Computed values

CaSi2 (P4332) (on the lattice of SrSi2) was studied in PET-OMAD-S (machine-learned potential), where its lowest zone-centre optic mode frequency (negative when imaginary) equals 38.93 cm⁻¹. Within EAM (force field), Co2Pt5Ni3 (C2/m) is found to have a lowest zone-centre optic mode frequency (negative when imaginary) of 62.00 cm⁻¹. Hf4MgC2As (P-6m2) was studied in PET-OMat-S (machine-learned potential), where its lowest zone-centre optic mode frequency (negative when imaginary) equals 53.53 cm⁻¹. BaSCl (C2/m) was studied in PET-MAD-S 1.6 (machine-learned potential), where its lowest zone-centre optic mode frequency (negative when imaginary) equals 49.10 cm⁻¹.